Computed values

r2SCAN+rVV10 run on hexafluorobutadiene adsorbed on hydroxylated wurtzite ZnO(0001), with 5.6 bridging OH per nm², adsorbed without dissociation, 0.92/nm² (remark: the slab has an unscreened polarization field; a bond of the surface opens) finished: substrate deformation energy E_def,sub = 3.08 eV, adsorbate strain energy (distortion/interaction analysis) = 3.71 eV, interaction energy of the deformed adsorbate and surface = -9.39 eV, change in nonlocal dispersion energy on adsorption = -0.46 eV
LAK on r2SCAN geometries run on amorphous Ga2O3 (a-Ga2O3), O atom (bonded to 3 Ga; 3.37 Å from the defect) at interstitial H (charge -1; as H on metal; nearest metals Ga at 1.6 Å, Ga at 2.3 Å, Ga at 3.0 Å, Ga at 3.1 Å and Ga at 3.2 Å) (remark: such values missed their lab check; a learned potential made the glass; usually not the lowest form at this charge) finished: C_Q(¹⁷O) = 3.89 MHz
DD-PBE0 on HSE06 geometries run on rutile SnO2 in P42/mnm, no. 136, In-for-Sn substitution, charge 0, spin 1/2, about Cs symmetry, nucleus: Sn with 6 O at 2.06 to 2.08 Å, 3.69 Å from the atom with the most spin finished: ∫(ρ↑ − ρ↓) dV over the atom's Voronoi cell = 0.000 electrons
r2SCAN+rVV10 run on an α-In2Se3-type monolayer of GaInS3 (S-Ga-S-In-S from the bottom), the polar form is the one with its fourfold metal below, uniform polarization reversal at fixed lattice (remark: not checked against measurements) finished: barrier for switching out of the polar form = 562.05 meV per 5-atom cell, energy barrier for back-switching from the reversed polarization = 4.50 meV per 5-atom cell
LAK on r2SCAN geometries run on amorphous In-Ga-Zn oxide (In:Ga:Zn = 2:3:1), O atom (bonded to 3 Ga at 1.86 to 1.89 Å), defect-free, quenched sample 5 (remark: such values missed their lab check; a learned potential made the glass) finished: C_Q(¹⁷O) = 4.14 MHz
ωB97M-V/C-PCM//B3LYP-D4 run on Si-H bond oxidation by H2O2 in aqueous solution (Si cluster model Si(SiH3)3-H), single-step oxidation, etchant concentration 1 mol L⁻¹, no added explicit H2O (remark: this method missed its lab check; the change with temperature is unreliable; a closed shell was kept, though an open one is lower; B3LYP-D4 and ωB97M-V disagree, so the saddle may be misplaced; probably too high, as this functional overestimates saddles with a long O-O bond) finished: lg(k/s⁻¹) per bond from Eyring theory at 80 °C and c(etchant) = 1 mol/L = -16.1
r2SCAN ΔSCF run on amorphous InGaZnO4 quenched at 270 K/ps, metal atom (of those within 4 Å) whose 1s level changes most at an O vacancy (charge +2) (remark: not checked against measurements; a learned potential made the glass; some sites include a lasting rearrangement of the glass) finished: Zn 2p ΔBE spread (1σ over the 12 selected sites that are Zn) = 0.35 eV
harmonic transition-state theory on RPBE//rev-vdW-DF2 run on reaction Rh(Cp)* + H* → Rh* + CpH* on Rh(211) (remark: an adsorbate's ring lies on the surface, and has nearly left its metal; only an estimate, as no saddle converged) finished: log10 of the site-normalized forward rate constant in s⁻¹ at unit coverages, 200 °C = 3.9, log10 of the site-normalized forward rate constant in s⁻¹ at unit coverages, 300 °C = 5.4, log10 of the site-normalized forward rate constant in s⁻¹ at unit coverages, 400 °C = 6.5
r2SCAN ΔSCF run on 4H-SiC, pair made of a Cl-for-C substitution and a Be-for-Si substitution, 4H polytype, charge +1, on the C site with 4 Si at 1.89 Å and the Si site with 4 C at 1.89 to 1.90 Å, atom: C with 1 Be at 1.80 Å and 3 Si at 1.85 Å, 1.8 Å from the defect (remark: such values missed their lab check) finished: C 1s core-level shift relative to the same site in the perfect crystal = -0.49 eV, C 1s binding energy minus its site-averaged value in the defect-free lattice = -0.47 eV, C 1s initial-state CLS vs. the equivalent site in defect-free bulk = -0.50 eV, ΔE_B(C 1s) due to final-state effects (vs. the same site in the pristine host) = 0.01 eV
r2SCAN on HSE06 geometries run on wurtzite AlN, pair made of a H interstitial defect and a Li-for-Al substitution, charge +1, spin 1, about Cs symmetry, nucleus: Al with 4 N at 1.86 to 1.94 Å and 1 Li at 2.54 Å, 1.94 Å from the atom with the most spin, mean of 2 alike (remark: the ground state is unsure; the isotropic part lacks core polarization) finished: a_iso(²⁷Al) = -12.2 MHz, axial part b of the aluminum-27 hyperfine interaction (A∥ = A_iso + 2b) = 0.76 MHz
PBEsol ΔSCF on r2SCAN+rVV10 geometries run on hydroxylated (-111) facet of m-HfO2 bearing 2.3 terminal and 2.3 bridging OH groups plus 2.3 adsorbed H2O per nm², C atom (in C4F5; bonded to C and F, and to O of the surface) of reacted hexafluorobutadiene (split into F (on Hf) and C4F5 (on O)), at a coverage of 0.76/nm² (remark: its lab check passed, but had no case like this; other products may be lower) finished: binding energy E_b of the carbon 1s level with respect to the vacuum level of the surface without adsorbates (calibrated to one measured line) = 293.05 eV
LAK on r2SCAN geometries run on amorphous 2:1:3 indium-gallium-zinc oxide, Zn atom (bonded to 5 O; to 4 O without the defect; 2.22 Å from the defect) at interstitial H (charge -1; as a hydroxyl; nearest metals Zn at 2.2 Å, In at 2.4 Å, In at 2.6 Å, Zn at 2.7 Å and Zn at 2.8 Å) (remark: such values missed their lab check; a learned potential made the glass; it may ionize in a larger cell; metals trap two of the electrons, and in HSE06 such forms are almost never as stable as charge +1) finished: ⁶⁷Zn quadrupolar coupling constant C_Q = -16.1 MHz
RPBE on rescaled r2SCAN geometries run on ScAl in Pm-3m, no. 221, self-supporting film (orientation (110), thickness 1.19 nm), conduction along [001] at 300 K, 5 atomic planes thick (remark: not checked against measurements) finished: ballistic conductance per unit width for a Fermi level shift of -0.2 eV = 5.05 G₀/nm, ballistic conductance per unit width for a Fermi level shift of -0.1 eV = 5.56 G₀/nm, ballistic conductance per unit width for a Fermi level shift of +0.1 eV = 6.89 G₀/nm, ballistic conductance per unit width for a Fermi level shift of +0.2 eV = 7.34 G₀/nm
LC-ωPBE-D3(BJ)/SMD//B3LYP-D4 run on breaking of the Ge-O bond in a cluster model of GeO2, Ge(OH)3-OGe(OH)3, on reaction with HF in the aqueous phase, no additional explicit H2O molecules, 1 mol/L etchant, associative route (remark: this method missed its lab check; the change with temperature is unreliable) finished: lg(k/s⁻¹) per bond from Eyring theory at 80 °C and c(etchant) = 1 mol/L = 2.3
DFT-r2SCAN run on additional manganese atom in the amorphous Al2O3 matrix, charge state +1, averaged over the lowest-energy site in each cell (remark: this method missed its lab check; a learned potential made the glass; charge or spin leaves the guest in some cells) finished: distance between Mn and the closest atom = 2.03 Å
optB86b-vdW on r2SCAN geometries run on RuSi in Pm-3m, no. 221, Zn-for-Si substitution (remark: not checked against measurements; may not be converged with the cell's size) finished: defect formation energy of dissolved Zn, chemical potentials fixed by bulk Zn and bulk Si = 0.24 eV
binary-encounter-Bethe (BEB) theory on G0W0 levels//ωB97X-D3(BJ) run on gaseous AsHBr, name: bromohydridoarsenic (remark: not checked against measurements) finished: rate coefficient for ionization by electron impact (Maxwell–Boltzmann distribution, k_BT_e = 2 eV) = 4.1e-16 m³/s, rate coefficient for ionization by electron impact (Maxwell–Boltzmann distribution, k_BT_e = 3 eV) = 3e-15 m³/s, rate coefficient for ionization by electron impact (Maxwell–Boltzmann distribution, k_BT_e = 5 eV) = 1.7e-14 m³/s, rate coefficient for ionization by electron impact (Maxwell–Boltzmann distribution, k_BT_e = 10 eV) = 7.8e-14 m³/s
r2SCAN+rVV10 run on OH-terminated α-cristobalite SiO2(101) with 4.9 single Si-OH groups per nm², band of the bend of CH bonded to two C and Hf (mixed with the C-C stretch of CH bonded to two C and Hf; the highest in wavenumber of 7 such; 2 modes per cell) at the reacting site after the step O-H* + Hf(MeCp)2Me(OMe) → O-Hf(MeCp)Me(OMe)* + MeCpH, cell area 1.6 nm² (remark: not checked against measurements; the product may have lower forms) finished: out-of-plane IR intensity per cell = 1.0 km/mol
RPBE//r2SCAN+rVV10 run on bulk solid SrF2 in Fm-3m, etch reaction SrF2(s) + en(g) → SrF2(en)(g) (en = ethylenediamine) (remark: only r2SCAN+rVV10 has a lab check's verdict) finished: energy change of the overall reaction per etched atom = 2.23 eV
LC-ωPBE-D3(BJ)/SMD//B3LYP-D4 run on Ti–O bond-breaking step in the wet etching of TiO2 (modeled by the Ti(OH)3-OTi(OH)3 cluster) by aqueous HO2⁻ with retention of the etchant's O–O bond, 3 added explicit waters, c(etchant) = 1 mol/L, via initial addition of the new group to the metal (remark: this method missed its lab check; the change with temperature is unreliable; the metal has fewer neighbors than in many solids, so may react far more easily than its film; the metal may hold too few waters; ωB97M-V's barriers on metals are below measured ones; forms with a further bridge, which can be much lower, were left out) finished: lg(k/s⁻¹) per bond from Eyring theory at 80 °C and c(etchant) = 1 mol/L = 7.7
ωB97M-V/SMD//B3LYP-D4 run on aqueous cleavage of the Si-Si bond of SiF-Si at a corner of a ten-atom cage cut from silicon and capped with H, as on a (111) face (a cluster model of silicon) by F⁻ with NH4⁺, explicit solvation by 3 extra waters, 1 molar etchant in preassociated form, associative channel (remark: this method missed its lab check; B3LYP-D4 and ωB97M-V disagree, so the saddle may be misplaced) finished: contribution of the gas-phase electronic energy to Δ‡G at T = 25 °C = 65.5 kJ/mol, contribution of implicit solvation to the free energy of activation at 25 °C = -49.0 kJ/mol, ZPE part of the Gibbs barrier (25 °C) = 2.9 kJ/mol, thermal contribution to the activation enthalpy (excluding zero-point energy) at 25 °C = 2.4 kJ/mol, −TΔ‡S (25 °C) = 52.2 kJ/mol
TASK run on missing O atom near the interface of an Al2SiO5 film on GaN(0001), 3.3 Å into amorphous Al2SiO5 from interface 1 (Ga face, (0001), of GaN against Al2SiO5), site bonded to 2 Al + 1 Si (remark: one site in one model; a metastable level in HSE06; the same calculation in HSE06 missed its lab check) finished: energy of the +1/0 transition level relative to the valence-band edge of GaN = 1.37 eV
optB88-vdW on rev-vdW-DF2 geometries run on bare Ir(111) substrate, ordered monolayer of the phosphonic acid C6H2F5O3P (R-PO(OH)2 → RPO3H* + ½ H2, R = pentafluorophenyl), 3.14 molecules/nm², 2 per cell (remark: this kind of calculation missed its lab check; such changes were mostly too negative; noisy by about 0.05 eV) finished: ΔWF upon coating = -0.84 eV
DD-PBE0 on HSE06 geometries run on rutile GeO2 in P42/mnm, no. 136, pair made of an O vacancy and an As-for-Ge substitution, charge 0, spin 1/2, about Cs symmetry, nucleus: O with 2 Ge at 1.84 to 1.85 Å and 1 As at 2.00 Å, 3.49 Å from the atom with the most spin, mean of 2 alike (remark: this charge is never the stable one) finished: ¹⁷O A_iso = -18.0 MHz, anisotropic ¹⁷O hyperfine coupling constant b (A∥ = a + 2b) = -2.83 MHz, nuclear quadrupole coupling constant of ¹⁷O = 7.62 MHz, ∫(ρ↑ − ρ↓) dV over the atom's Voronoi cell = 0.017 electrons